At the r2SCAN on HSE06 geometries level, the beryllium-germanium pair (Be(Al)–Ge(Al)) in wurtzite aluminum nitride (charge -1, spin 1/2, about Cs symmetry, nucleus: Al with 4 N at 1.86 to 1.90 Å, 3.16 Å from the atom with the most spin, mean of 2 alike) (remark: this charge is never the stable one; rough, as it's sensitive to the k-mesh; the isotropic part lacks core polarization) shows an isotropic component of the aluminum-27 hyperfine interaction of 14.1 MHz and a ²⁷Al anisotropic hyperfine constant b (A∥ = a + 2b) of 1.45 MHz.
According to DFT-HSE06, the silicon-strontium pair (Si(La)–Sr(La)) in hexagonal lanthanum oxide in P-3m1 (charge +1, spin 1/2, about C1 symmetry, nucleus: O with 4 La at 2.37 to 2.45 Å, 2.88 Å from the atom with the most spin) (remark: a lower, rearranged state exists) has a local p-channel spin population (PAW-sphere projection) of 0.030 electrons.
According to rev-vdW-DF2 + harmonic transition-state theory, F ingress at the Si-terminated (112) face of WSi2 (tetragonal) (weakest-bound atom of a 4.8 atoms/nm² F adlayer (4 per supercell), from its preferred adsorption site to its preferred subsurface site in the top 2.15 Å, others still adsorbed) (remark: not checked against measurements; the saddle leads to a state with another adatom moved) has a log₁₀[k(200 °C)/s⁻¹] of -40.4, a log₁₀[k(300 °C)/s⁻¹] of -31.3 and a log₁₀[k(400 °C)/s⁻¹] of -24.9.
According to DFT-PBEsol, a 6-atom indium cluster supported on bare β-Mo2N(001) (most favorable lying-down configuration) has a smallest In-In separation within the cluster of 3.02 angstrom, a minimum distance to surface N atoms of 2.44 angstrom, a cluster charge by Bader (QTAIM) partitioning of 0.18 e, a m_s of the cluster (Hirshfeld, net) of 0.0 μ_B and an energy to detach the cluster from the support with its shape held frozen (positive if bound) of 11.37 eV.